Simulation summary

| Formula | Space group | Method | Result |
|---|---|---|---|
| tetragonal silver cadmium gallium oxide AgCd<sub>2</sub>GaO<sub>4</sub> | I-42m, tetragonal | DFT (r2SCAN) | n(Ga 4p) per atom summed over filled states 0.8; occupied Ga 4p band center relative to the Fermi level -3.95 eV; n(O 2p) per atom summed over filled states 5.2; occupied O 2p band center relative to the Fermi level -2.84 eV |
| orthorhombic scandium platinum sulfide Sc<sub>2</sub>PtS | Cmcm, orthorhombic | DFT (r2SCAN) | unscreened intraband plasma energy 3.88 eV; lowest bare plasma energy over all polarisations 1.78 eV; lowest plasmon frequency 15.68 eV; solar absorptance at zero transmittance 51 %; fraction of daylight transmitted by a 10-nm-thick film 41 %; spectral width of the hyperbolic regime 0.00 eV |
| orthorhombic HgAg<sub>2</sub>OCl<sub>2</sub> | Cmc2<sub>1</sub>, orthorhombic | DFT (r2SCAN) | volume per atom 22.4 A^3/atom |
| orthorhombic intermetallic PrNi | Cmcm, orthorhombic | DFT (r2SCAN) | ⟨V<sub>Bader</sub>⟩(Pr) 23.0 Å^3; ⟨V<sub>Bader</sub>⟩(Ni) 21.5 Å^3 |